Calculated properties

At the r²SCAN+rVV10 level, SrAu2SiS4 (I222) shows an effective mass of electrons of 0.31 mₑ.
At the DFT (r2SCAN) level, CaAg4Ge2 (Cmmm, no. 65) shows a distance between nearest germanium atoms of 2.41 Å, a minimum Ag–Ge interatomic distance of 2.62 Å and a minimum Ca–Ge interatomic distance of 3.28 Å.
According to DFT (r2SCAN), NiPd14Ag (Amm2, no. 38) has a Ni local moment of 1.27 μB.
At the r²SCAN+U level, K2WF7 (C2/c, no. 15) shows an electron DOS effective mass of 9.4 mₑ, a conduction-band effective DOS at 300 K of 7.2e+20 cm⁻³, an energy of the next same-spin conduction band above the lowest conduction band of 0.00 eV, an energy offset to the CBM of the other spin channel of 0.63 eV, a valence-band hole effective mass of 48 mₑ and a hole DOS mass m_dh of 13 mₑ.
At the DFT (r2SCAN) level, Y2Au3Zn (Fmmm) shows a wavelength at the reflectance minimum of 400 nm and a reflectivity at the dip wavelength of 30 %.
At the DFT (r2SCAN) level, Ba3Rh2Zn4 (C2/m) shows a Ba 5p orbital occupancy per atom of 6.0, a band center ε_5p − E_F of occupied Ba states of -13.80 eV, a Rh 4d orbital occupancy per atom of 9.0, a band center ε_4d − E_F of occupied Rh states of -1.78 eV, a Zn 3d orbital occupancy per atom of 10 and a band center ε_3d − E_F of occupied Zn states of -7.42 eV.
According to r²SCAN+rVV10, C12H14Br2I4N2Pb (P21/c) has a minimum N–H interatomic distance of 1.03 Å, a minimum H–C interatomic distance of 1.08 Å, a distance between nearest carbon atoms of 1.38 Å, a minimum C–Br interatomic distance of 1.90 Å, a minimum H–I interatomic distance of 2.55 Å and a minimum Pb–I interatomic distance of 3.19 Å.
At the DFT (r2SCAN) level, Pt2AuTe3 (P-3m1, no. 164) shows a CIELAB lightness L* of 83, a colour parameter a* of 1, a colour coordinate b* of 0.00 and a chroma C* of 1.